1. CdZnSc4O8 (F-43m): DFT-PBEsol computed smallest direct gap 2.983 eV
2. HgZn5Te6 (Pm): DFT (r2SCAN) formation energy -0.49 eV per atom
3. Zn7S5Se2 (R3m): PET-OMat-S+D3(BJ) (machine-learned potential) (remark: without LO-TO splitting) maximum zone-center phonon frequency (no LO-TO splitting) 336 cm^-1
4. Al$_{2}$PSb (#115): DFT (LDA) cell volume per atom 23.9 Å³/atom